DFT results

CrPt2 in No. 71, lattice fixed to that of NbPt2 by r2SCAN -> calculated band gap 0.00 eV
α′-Ga2S3 in No. 9, [001], [010] shear strain component = +2.25% by HSE06 -> calculated band gap 2.98 eV [lab value: unstrained Ga2S3 (Cc): band gap 3.2 eV]
FePt3 in I4/mmm, +1.5% biaxial strain in the (001) plane, other dimensions held by HSE12s -> calculated band gap 0.00 eV
La2NiZnO6 in No. 148 by rSCAN -> calculated band gap 1.18 eV
MnPd2Pt9 in No. 123, lattice fixed to that of MnCo2Pt9 by PBEsol+DMFT -> calculated band gap 0.00 eV
Pt3TeS3Se2 in P3m1 by HSE06+D3(BJ) -> calculated band gap 0.00 eV
Ba2ZrS2Te2 in No. 139 by WC -> calculated band gap 0.00 eV
Hg5MgSe5Te in No. 25 by HSE12 -> calculated band gap 0.51 eV
Cr3Si in Pm-3n, +3% biaxial strain in the (001) plane by HSE03 -> calculated band gap 0.00 eV [lab value: unstrained Cr3Si (A15, Pm-3n): band gap 0 eV (metallic, no gap)]
YScOS2 in No. 129 by HSE06 -> calculated band gap 0.64 eV
CrPt2Al4 in No. 166 by PBEsol+SOC -> calculated band gap 0.00 eV
ZnNbVO6 in No. 8, uniaxially strained by +2% along [100] by M08-HX -> calculated band gap 7.42 eV
TiCr2TaC2 in No. 194 by PBEsol+DMFT -> calculated band gap 0.00 eV
Lu3CuGeS7 in No. 173, under 10 GPa pressure by MGGAC -> calculated band gap 2.38 eV
Ba2OsP2 in No. 139 by rSCAN -> calculated band gap 0.00 eV
MgNi2TaO6 in No. 146 by HSE06 -> calculated band gap 0.00 eV
CoPt3Fe4 in C2/m by PBEsol -> calculated band gap 0.00 eV
Pb4ZnS5 in No. 79 by B1WC -> calculated band gap 1.83 eV
BaAs2O6 in No. 15 by r2SCAN -> calculated band gap 3.71 eV
GaYN2 in No. 164 by r2SCAN+D3(BJ) -> calculated band gap 1.59 eV
Ba6Pt5O15 in No. 155 by HSE06 (remark: doubtful: a missing or small moment may come from starting with too little spin, or none) -> calculated band gap 1.16 eV
Sr3Pb5O8 in No. 107 by DD-r2SCANH -> calculated band gap 2.95 eV
Ca2MgAg4Ga3 in No. 115 by r2SCAN+SOC -> calculated band gap 0.00 eV
KNaMnH6 in No. 129 by HSE06 -> calculated band gap 3.98 eV